Simulation summary

PBE+D3(BJ) predicts that Nb<sub>2</sub>Mo<sub>2</sub>S<sub>5</sub>Se<sub>3</sub> [P3m1, #156] (biaxial ε<sub>∥</sub> = +2.4%, (0001) plane) has a volume of 19.6 Å3/atom.